Task: estimate the GW (G₀W₀@LDA) result for B1 BaS (at 1.5 GPa).
Answer: computed direct band gap 3.709 eV
In experiments on BaS (NaCl type, Fm-3m) at ambient pressure, the smallest direct gap is 3.94 eV (single crystal, 2 K, direct gap at X point).

Q: What does MACE-MPA-0 (machine-learned potential) give for Sr2ZrPbO6 in Fm-3m?
A: The speed of sound (longitudinal, polycrystalline) is 6.031 km s⁻¹, the aggregate shear-wave velocity VS is 3.255 km s⁻¹ and the Debye temperature from elastic constants is 436.7 K.

Q: What does GLLB-SC give for InAlSb2 in R3m (at 2 GPa)?
A: The computed direct band gap is 1.058 eV.

Task: estimate the SevenNet-l3i5 (machine-learned potential) result for CuAl2O2S2 in Imma (+1% uniaxial strain along [010]).
Answer: E(ε) − E(0) 0.325 meV/atom and tension-positive uniaxial stress 0.792 GPa

Q: What does PET-OMat-S (machine-learned potential) give for Zr4TiN5 in C2/m?
A: The GH is 130.4 GPa and the polycrystalline Young's modulus (Hill) is 329.7 GPa.

Q: What does DFT (r2SCAN) give for CoAl in P-3m1?
A: The net spin moment is 0.86 Bohr magnetons per atom.

Q: What does SCAN give for Li3Bi in P63/mmc?
A: The enthalpy of formation is -0.58 eV atom⁻¹.
When Li3Bi (Fm-3m) is measured, the formation enthalpy is -234 kJ/mol.

Q: What does MACE-MPA-0 (machine-learned potential) give for La3GaN4 in Pm-3m?
A: The lowest zone-centre optic mode frequency (negative when imaginary) is -296.2 cm⁻¹.

Task: estimate the DFT (r2SCAN) result for NaNb4O5F in P4/mmm.
Answer: volume per atom 12.9 Å^3/atom

Q: What does DFT-LDA give for InGa3O6 in R3 (+3% biaxial strain in the (0001) plane)?
A: The reciprocal of the direction-averaged inverse hole effective mass is 1.786 m_0, the E(ε) − E(0) is 23.56 meV/atom and the mean in-plane stress σ∥ (positive = tensile) is 12.32 GPa.

Q: What does PBE+U give for CsRb2CrO3 in P213?
A: The computed lowest unoccupied minus highest occupied band energy on the Brillouin-zone sampling grid (can exceed the band gap, 0 if smaller than 0.1 eV) is 1.27 eV.

Q: What does DFT (PBEsol) give for Ta3NbSi4 in Pmmm?
A: The density of electronic states g(E) within roughly 0.2 eV on either side of the Fermi level is 0.562 states/eV per atom.

Task: estimate the WC result for Sn2GeSiO8 in Cmm2.
Answer: computed energy gap 1.06 eV

Q: What does DFT (r2SCAN) give for Sn5Si3 in Cm (+1.5% shear strain between [010] and [001])?
A: The average nearest-neighbor distance ⟨dNN⟩ is 2.629 angstrom, the smallest first-neighbour distance of silicon is 2.587 angstrom and the d_max from Si to its first coordination shell is 2.668 angstrom.

Q: What does PBE+D3(BJ) give for WMoS2Se2 in P-6m2 (-1.5% biaxial strain in the (0001) plane)?
A: The E(ε) − E(0) is 7.045 meV/atom and the mean in-plane stress σ∥ (positive = tensile) is -4.080 GPa.

Q: What does DFT (PBE) give for Ni4AgZn5 in P4/mmm (-0.75% uniaxial strain along [110])?
A: The a is 2.731 angstrom, the c-axis length is 17.23 angstrom, the volumetric mass density is 8.651 g/cm³, the average nearest-neighbor distance ⟨dNN⟩ is 2.535 angstrom, the smallest first-neighbour distance of silver is 2.731 angstrom and the d_max from Ag to its first coordination shell is 2.876 angstrom.